Calculated properties

* Sr2CdTeO6 in P21/c: r2SCAN stiffness coefficient c44 65.7 GPa, stiffness coefficient c55 58.0 GPa, stiffness coefficient c66 48.7 GPa, stiffness coefficient c15 2.0 GPa, stiffness coefficient c25 -7.1 GPa, stiffness coefficient c35 8.4 GPa
* CoSrBaO4 in P21/m, #11: r2SCAN+U stiffness coefficient c11 97.5 GPa, stiffness coefficient c12 29.8 GPa, stiffness coefficient c13 54.5 GPa, stiffness coefficient c22 70.7 GPa, stiffness coefficient c23 38.8 GPa, stiffness coefficient c33 139 GPa